[r2SCAN on HSE06 geometries] HfO2 (Pca21), Ti on Hf's site next to interstitial H, charge -3, spin 1, about C1 symmetry, nucleus: O with 3 Hf at 2.11 to 2.18 Å and 1 Ti at 2.18 Å, 2.18 Å from the atom with the most spin (remark: the electron may be partly the host's own; in a test radical the isotropic part was over 25% off the all-electron value): isotropic hyperfine parameter a for ¹⁷O = 0.61 MHz, anisotropic part b of the ¹⁷O hyperfine interaction (A∥ = a_iso + 2b) = 0.54 MHz